Computed values

Q: What does r²SCAN shifted to the HSE06 gap give for KAl(SeO4)2 in P-3?
A: The RI (long-wavelength limit) is 1.65, the optical dielectric constant is 2.73, the real part of the complex refractive index at 589 nm is 1.67, the birefringence Δn at long wavelengths is 0.010, the birefringence (λ = 589 nm) is 0.011 and the V_d is 56.

Q: What does r²SCAN+U+rVV10 shifted to the HSE06 gap give for RbNaMnBr4 in P2_1/m?
A: The RI (long-wavelength limit) is 1.72, the optical dielectric constant is 2.97, the real part of the complex refractive index at 589 nm is 1.75, the birefringence Δn at long wavelengths is 0.018, the birefringence (λ = 589 nm) is 0.019 and the V_d is 32.

Q: What does r²SCAN shifted to the HSE06 gap give for Na3LiSn2O6 in C2/m?
A: The RI (long-wavelength limit) is 1.77, the optical dielectric constant is 3.13, the real part of the complex refractive index at 589 nm is 1.80, the birefringence Δn at long wavelengths is 0.053, the birefringence (λ = 589 nm) is 0.057 and the V_d is 39.

Q: What does r²SCAN shifted to the HSE06 gap give for Rb2Sr2(CO3)3 in I2_13?
A: The RI (long-wavelength limit) is 1.60, the optical dielectric constant is 2.56, the real part of the complex refractive index at 589 nm is 1.61, the V_d is 65, the lowest photon energy with direct absorption coefficient α_dir ≥ 1 μm⁻¹ is 7.09 eV and the calculated onset energy in excess of the band gap E_g is 0.62 eV.

Task: estimate the r²SCAN+rVV10 shifted to the HSE06 gap result for KFeZrSe3 in P2_1/m.
Answer: RI (long-wavelength limit) 2.87, optical dielectric constant 8.23, real part of the complex refractive index at 589 nm 3.06, birefringence Δn at long wavelengths 0.620, birefringence (λ = 589 nm) 0.875 and lowest photon energy with direct absorption coefficient α_dir ≥ 1 μm⁻¹ 0.90 eV

Q: What does r²SCAN shifted to the HSE06 gap give for TlNb(PO4)2 in C2/m?
A: The RI (long-wavelength limit) is 1.85, the optical dielectric constant is 3.41, the real part of the complex refractive index at 589 nm is 1.90, the birefringence Δn at long wavelengths is 0.038, the birefringence (λ = 589 nm) is 0.045 and the V_d is 21.

When SrI2 (Pbca) is measured, the refractive index is 2.05 (at 435 nm, Eu-doped scintillator, at emission maximum).
Q: What does r²SCAN+rVV10 shifted to the HSE06 gap give for strontium iodide (SrI2) in Pnma?
A: The RI (long-wavelength limit) is 1.93, the optical dielectric constant is 3.74, the real part of the complex refractive index at 589 nm is 1.99, the birefringence Δn at long wavelengths is 0.025, the birefringence (λ = 589 nm) is 0.029 and the V_d is 25.

Task: estimate the r²SCAN shifted to the HSE06 gap result for Be2PH in Pm.
Answer: RI (long-wavelength limit) 2.62, optical dielectric constant 6.89, real part of the complex refractive index at 589 nm 2.77, birefringence Δn at long wavelengths 0.325, birefringence (λ = 589 nm) 0.394 and V_d 15

Q: What does r²SCAN+rVV10 shifted to the HSE06 gap give for Cs3ZnI5 in Pnma?
A: The RI (long-wavelength limit) is 1.85, the optical dielectric constant is 3.41, the real part of the complex refractive index at 589 nm is 1.90, the birefringence Δn at long wavelengths is 0.020, the birefringence (λ = 589 nm) is 0.021 and the V_d is 25.

Q: What does r²SCAN+rVV10 shifted to the HSE06 gap give for TlMgSbS3 in P2_1/m?
A: The RI (long-wavelength limit) is 2.77, the optical dielectric constant is 7.65, the real part of the complex refractive index at 589 nm is 3.16, the birefringence Δn at long wavelengths is 0.430, the birefringence (λ = 589 nm) is 0.641 and the lowest photon energy with direct absorption coefficient α_dir ≥ 1 μm⁻¹ is 2.37 eV.

Task: estimate the r²SCAN shifted to the HSE06 gap result for BiSnO2F in P2_1/m.
Answer: RI (long-wavelength limit) 2.25, optical dielectric constant 5.05, real part of the complex refractive index at 589 nm 2.38, birefringence Δn at long wavelengths 0.071, birefringence (λ = 589 nm) 0.126 and V_d 11

Q: What does r²SCAN shifted to the HSE06 gap give for LiTaTe3O12 in P1?
A: The RI (long-wavelength limit) is 2.04, the optical dielectric constant is 4.15, the real part of the complex refractive index at 589 nm is 2.09, the birefringence Δn at long wavelengths is 0.027, the birefringence (λ = 589 nm) is 0.036 and the V_d is 24.

Task: estimate the r²SCAN shifted to the HSE06 gap result for BiGaCr2S6 in P21/m.
Answer: RI (long-wavelength limit) 2.91, optical dielectric constant 8.48, real part of the complex refractive index at 589 nm 3.37, birefringence Δn at long wavelengths 0.144, birefringence (λ = 589 nm) 0.185 and lowest photon energy with direct absorption coefficient α_dir ≥ 1 μm⁻¹ 2.21 eV

Q: What does r²SCAN+rVV10 shifted to the HSE06 gap give for Rb4Pr3BiS8 in R-3m?
A: The RI (long-wavelength limit) is 2.27, the optical dielectric constant is 5.15, the real part of the complex refractive index at 589 nm is 2.40, the birefringence Δn at long wavelengths is 0.142, the birefringence (λ = 589 nm) is 0.186 and the V_d is 12.

Q: What does r²SCAN+rVV10 shifted to the HSE06 gap give for YPSe3S in P-1?
A: The RI (long-wavelength limit) is 2.46, the optical dielectric constant is 6.04, the real part of the complex refractive index at 589 nm is 2.66, the birefringence Δn at long wavelengths is 0.220, the birefringence (λ = 589 nm) is 0.268 and the lowest photon energy with direct absorption coefficient α_dir ≥ 1 μm⁻¹ is 2.27 eV.

Q: What does r²SCAN+U shifted to the HSE06 gap give for CeMn3Cr4O12 in Im-3?
A: The RI (long-wavelength limit) is 2.29, the optical dielectric constant is 5.26, the real part of the complex refractive index at 589 nm is 2.39, the lowest photon energy with direct absorption coefficient α_dir ≥ 1 μm⁻¹ is 3.21 eV, the calculated onset energy in excess of the band gap E_g is 0.92 eV and the lowest photon energy with direct absorption coefficient α_dir ≥ 10 μm⁻¹ is 3.67 eV.

Task: estimate the r²SCAN shifted to the HSE06 gap with spin–orbit coupling result for Na3Bi2Cl9 in P321.
Answer: RI (long-wavelength limit) 1.88, optical dielectric constant 3.53, real part of the complex refractive index at 589 nm 1.97, birefringence Δn at long wavelengths 0.041, birefringence (λ = 589 nm) 0.049 and V_d 11

Task: estimate the r²SCAN+U shifted to the HSE06 gap result for CaCoCmO4 in I4mm.
Answer: RI (long-wavelength limit) 2.26, optical dielectric constant 5.09, real part of the complex refractive index at 589 nm 2.36, birefringence Δn at long wavelengths 0.050, birefringence (λ = 589 nm) 0.037 and lowest photon energy with direct absorption coefficient α_dir ≥ 1 μm⁻¹ 3.04 eV

Q: What does r²SCAN+rVV10 shifted to the HSE06 gap give for C11H14ClN3O in P2_1?
A: The RI (long-wavelength limit) is 1.78, the optical dielectric constant is 3.17, the real part of the complex refractive index at 589 nm is 1.83, the birefringence Δn at long wavelengths is 0.256, the birefringence (λ = 589 nm) is 0.297 and the V_d is 21.

Task: estimate the r²SCAN shifted to the HSE06 gap result for RbAg3Cd4F12 in Im-3.
Answer: RI (long-wavelength limit) 1.60, optical dielectric constant 2.56, real part of the complex refractive index at 589 nm 1.62, V_d 44, lowest photon energy with direct absorption coefficient α_dir ≥ 1 μm⁻¹ 4.05 eV and calculated onset energy in excess of the band gap E_g 1.01 eV

Task: estimate the r²SCAN shifted to the HSE06 gap result for Sr3ReH7 in P6_3/mmc.
Answer: RI (long-wavelength limit) 2.08, optical dielectric constant 4.34, real part of the complex refractive index at 589 nm 2.29, birefringence Δn at long wavelengths 0.013, birefringence (λ = 589 nm) 0.050 and lowest photon energy with direct absorption coefficient α_dir ≥ 1 μm⁻¹ 2.09 eV

Task: estimate the r²SCAN+U shifted to the HSE06 gap result for MgFeCrO4 in P4_122.
Answer: RI (long-wavelength limit) 2.08, optical dielectric constant 4.33, real part of the complex refractive index at 589 nm 2.16, birefringence Δn at long wavelengths 0.011, birefringence (λ = 589 nm) 0.011 and V_d 16

Q: What does r²SCAN+rVV10 shifted to the HSE06 gap give for Cs5CuBi2 in R-3m?
A: The RI (long-wavelength limit) is 2.72, the optical dielectric constant is 7.38, the real part of the complex refractive index at 589 nm is 3.78, the birefringence Δn at long wavelengths is 0.311, the birefringence (λ = 589 nm) is 1.061 and the lowest photon energy with direct absorption coefficient α_dir ≥ 1 μm⁻¹ is 1.69 eV.

Q: What does r²SCAN shifted to the HSE06 gap with spin–orbit coupling give for cesium sodium bismuth chloride (Cs2NaBiCl6) in Fm-3m?
A: The RI (long-wavelength limit) is 1.83, the optical dielectric constant is 3.33, the real part of the complex refractive index at 589 nm is 1.88, the V_d is 18, the lowest photon energy with direct absorption coefficient α_dir ≥ 1 μm⁻¹ is 4.03 eV and the calculated onset energy in excess of the band gap E_g is 0.32 eV.